Computed values

When ordered SnS1.5Te0.5 [Ima2] (shear strain of +1.5% between the [100] and [001] directions) is calculated with MACE-MPA-0 (machine-learned potential), the strain energy is 0.291 meV/atom and the stress in shear is 0.230 GPa.

When ordered BaZr0.5Ti0.5O3 [Fm-3m] (ε = -1.5% along [110], all other strain components zero) is calculated with rigid-ion Morse (force field), the strain energy is 2.972 meV/atom and the σ_uniaxial (tensile > 0) is -4.692 GPa.

When ordered Ga1.5Al0.5O3 [Cm] (+3% uniaxial strain parallel to [001]) is calculated with DFT-PBEsol, the strain energy is 6.339 meV/atom and the σ_uniaxial (tensile > 0) is 6.690 GPa.

We ran GFN1-xTB (tight binding) on ordered Sn0.375Si0.125Ge0.5 [P3m1] (+3% uniaxial strain parallel to [0001]) and found that its strain energy is 6.344 meV/atom and its σ_uniaxial (tensile > 0) is 2.194 GPa.

When Ga2InN3 [Cm] (under biaxial strain of +2% in the (100) plane) is calculated with SevenNet-0 (machine-learned potential), the strain energy is 8.147 meV/atom and the average in-plane normal stress (+ tensile, − compressive) is 4.891 GPa.

When NiPd2PtSi4 [Pm] (ε = +2% along [100], all other strain components zero) is calculated with MACE-MPA-0 (machine-learned potential), the strain energy is 4.349 meV/atom and the σ_uniaxial (tensile > 0) is 4.743 GPa.

When niobium oxide diiodide [C2] (-2% uniaxial strain parallel to [001]) is calculated with r2SCAN+rVV10, the strain energy is 3.255 meV/atom and the σ_uniaxial (tensile > 0) is -1.967 GPa.

We ran GFN1-xTB (tight binding) on SnSi2 [P3m1] (ε_biax = -3.6% in the (0001) plane, all other strains zero) and found that its strain energy is 30.47 meV/atom and its average in-plane normal stress (+ tensile, − compressive) is -5.578 GPa.